crystal & case & method & remark & result \\
\hline
single gas-phase pair of neutral V and Nb atoms & vs. Ecm, classical scattering on the repulsive part of V(r), lowest state found & scalar-relativistic r2SCAN & not checked against measurements & transport cross section at 100 eV 3.58 Å²; transport cross section at 300 eV 2.35 Å²; transport cross section at 1000 eV 1.33 Å²; transport cross section at 3000 eV 0.670 Å² \\
single gas-phase pair of neutral Mn and Pb atoms & vs. Ecm, classical scattering on the repulsive part of V(r), lowest state found & scalar-relativistic PBE0 & not checked against measurements & transport cross section at 100 eV 4.91 Å²; transport cross section at 300 eV 3.03 Å²; transport cross section at 1000 eV 1.65 Å²; transport cross section at 3000 eV 0.906 Å² \\
single gas-phase pair of neutral Nb and Re atoms & vs. Ecm, classical scattering on the repulsive part of V(r), lowest state found & scalar-relativistic PBE0 & not checked against measurements & transport cross section at 100 eV 4.65 Å²; transport cross section at 300 eV 3.20 Å²; transport cross section at 1000 eV 1.91 Å²; transport cross section at 3000 eV 1.07 Å² \\
single gas-phase pair of neutral Co and Te atoms & vs. Ecm, classical scattering on the repulsive part of V(r), lowest state found & scalar-relativistic r2SCAN & not checked against measurements & transport cross section at 100 eV 4.36 Å²; transport cross section at 300 eV 2.79 Å²; transport cross section at 1000 eV 1.51 Å²; transport cross section at 3000 eV 0.800 Å² \\
single gas-phase pair of neutral Mn and Zn atoms & vs. Ecm, classical scattering on the repulsive part of V(r), lowest state found & scalar-relativistic LDA & not checked against measurements & transport cross section at 100 eV 3.42 Å²; transport cross section at 300 eV 2.07 Å²; transport cross section at 1000 eV 1.08 Å²; transport cross section at 3000 eV 0.568 Å² \\
single gas-phase pair of neutral Ca and Cd atoms & vs. Ecm, classical scattering on the repulsive part of V(r), lowest state found & scalar-relativistic CCSD(T) & not checked against measurements & transport cross section at 100 eV 4.37 Å²; transport cross section at 300 eV 2.58 Å²; transport cross section at 1000 eV 1.38 Å²; transport cross section at 3000 eV 0.693 Å² \\
single gas-phase pair of neutral N and Cs atoms & vs. Ecm, classical scattering on the repulsive part of V(r), lowest state found & scalar-relativistic ωB97M-V & not checked against measurements & transport cross section at 100 eV 3.13 Å²; transport cross section at 300 eV 1.85 Å²; transport cross section at 1000 eV 0.876 Å²; transport cross section at 3000 eV 0.391 Å² \\
single gas-phase pair of neutral La and Lu atoms & vs. Ecm, classical scattering on the repulsive part of V(r), lowest state found & scalar-relativistic MP2 & not checked against measurements; far from CCSD(T), as second order isn't enough & transport cross section at 100 eV 5.58 Å²; transport cross section at 300 eV 3.63 Å²; transport cross section at 1000 eV 2.09 Å² \\
system of two uncharged Ti atoms in free space & vs. Ecm, classical scattering on the repulsive part of V(r), lowest state found & scalar-relativistic PBE0 & not checked against measurements & transport cross section at 100 eV 3.05 Å²; transport cross section at 300 eV 1.83 Å²; transport cross section at 1000 eV 0.970 Å²; transport cross section at 3000 eV 0.459 Å² \\
an isolated pair of neutral N and Co atoms & lowest electronic state found, classical scattering by the repulsive part of the potential, by centre-of-mass energy & scalar-relativistic CCSD(T) & not checked against measurements & transport cross section at 100 eV 1.83 Å²; transport cross section at 300 eV 1.10 Å² \\
single gas-phase pair of neutral Be and As atoms & vs. Ecm, classical scattering on the repulsive part of V(r), lowest state found & scalar-relativistic MP2 & not checked against measurements & transport cross section at 100 eV 1.98 Å²; transport cross section at 300 eV 1.03 Å²; transport cross section at 1000 eV 0.440 Å²; transport cross section at 3000 eV 0.169 Å² \\
an isolated pair of neutral Ru and Ir atoms & lowest electronic state found, classical scattering by the repulsive part of the potential, by centre-of-mass energy & scalar-relativistic ωB97M-V & not checked against measurements & transport cross section at 100 eV 4.82 Å²; transport cross section at 300 eV 3.31 Å²; transport cross section at 1000 eV 2.00 Å²; transport cross section at 3000 eV 1.13 Å² \\
single gas-phase pair of neutral Ni and Lu atoms & vs. Ecm, classical scattering on the repulsive part of V(r), lowest state found & scalar-relativistic PBE0 & not checked against measurements & transport cross section at 100 eV 3.92 Å²; transport cross section at 300 eV 2.59 Å²; transport cross section at 1000 eV 1.53 Å²; transport cross section at 3000 eV 0.858 Å² \\
single gas-phase pair of neutral C and P atoms & vs. Ecm, classical scattering on the repulsive part of V(r), lowest state found & scalar-relativistic PBE0 & not checked against measurements & transport cross section at 100 eV 1.92 Å²; transport cross section at 300 eV 0.951 Å²; transport cross section at 1000 eV 0.391 Å²; transport cross section at 3000 eV 0.145 Å² \\
single gas-phase pair of neutral Co and Os atoms & vs. Ecm, classical scattering on the repulsive part of V(r), lowest state found & scalar-relativistic r2SCAN & not checked against measurements & transport cross section at 100 eV 3.97 Å²; transport cross section at 300 eV 2.65 Å²; transport cross section at 1000 eV 1.56 Å²; transport cross section at 3000 eV 0.881 Å² \\
an isolated pair of neutral Kr and In atoms & lowest electronic state found, classical scattering by the repulsive part of the potential, by centre-of-mass energy & scalar-relativistic Hartree-Fock & not checked against measurements & transport cross section at 100 eV 5.16 Å²; transport cross section at 300 eV 3.17 Å²; transport cross section at 1000 eV 1.77 Å²; transport cross section at 3000 eV 0.922 Å² \\
single gas-phase pair of neutral C and Ni atoms & vs. Ecm, classical scattering on the repulsive part of V(r), lowest state found & scalar-relativistic ωB97M-V & not checked against measurements & transport cross section at 100 eV 1.78 Å²; transport cross section at 300 eV 1.06 Å²; transport cross section at 1000 eV 0.507 Å²; transport cross section at 3000 eV 0.209 Å² \\
an isolated pair of neutral Ge and Sb atoms & lowest electronic state found, classical scattering by the repulsive part of the potential, by centre-of-mass energy & scalar-relativistic LDA & not checked against measurements & transport cross section at 100 eV 4.54 Å²; transport cross section at 300 eV 2.93 Å²; transport cross section at 1000 eV 1.65 Å²; transport cross section at 3000 eV 0.864 Å² \\
single gas-phase pair of neutral Cu and Ge atoms & vs. Ecm, classical scattering on the repulsive part of V(r), lowest state found & scalar-relativistic PBE0 & not checked against measurements & transport cross section at 100 eV 3.57 Å²; transport cross section at 300 eV 2.30 Å²; transport cross section at 1000 eV 1.25 Å²; transport cross section at 3000 eV 0.630 Å² \\
single gas-phase pair of neutral N and Rh atoms & vs. Ecm, classical scattering on the repulsive part of V(r), lowest state found & scalar-relativistic PBE0 & not checked against measurements & transport cross section at 100 eV 2.35 Å²; transport cross section at 300 eV 1.49 Å²; transport cross section at 1000 eV 0.761 Å²; transport cross section at 3000 eV 0.340 Å² \\
an isolated pair of neutral Ga and Sb atoms & lowest electronic state found, classical scattering by the repulsive part of the potential, by centre-of-mass energy & scalar-relativistic ωB97M-V & not checked against measurements & transport cross section at 100 eV 4.47 Å²; transport cross section at 300 eV 2.89 Å²; transport cross section at 1000 eV 1.62 Å²; transport cross section at 3000 eV 0.849 Å² \\
single gas-phase pair of neutral In and Cs atoms & vs. Ecm, classical scattering on the repulsive part of V(r), lowest state found & scalar-relativistic Hartree-Fock & not checked against measurements & transport cross section at 100 eV 6.04 Å²; transport cross section at 300 eV 3.77 Å²; transport cross section at 1000 eV 2.13 Å²; transport cross section at 3000 eV 1.14 Å² \\
single gas-phase pair of neutral Ti and Ga atoms & vs. Ecm, classical scattering on the repulsive part of V(r), lowest state found & scalar-relativistic ωB97M-V & not checked against measurements & transport cross section at 100 eV 3.63 Å²; transport cross section at 300 eV 2.14 Å²; transport cross section at 1000 eV 1.08 Å²; transport cross section at 3000 eV 0.555 Å² \\
single gas-phase pair of neutral Sc and Bi atoms & vs. Ecm, classical scattering on the repulsive part of V(r), lowest state found & scalar-relativistic CCSD(T) & not checked against measurements & transport cross section at 100 eV 5.18 Å²; transport cross section at 300 eV 3.12 Å²; transport cross section at 1000 eV 1.65 Å²; transport cross section at 3000 eV 0.864 Å² \\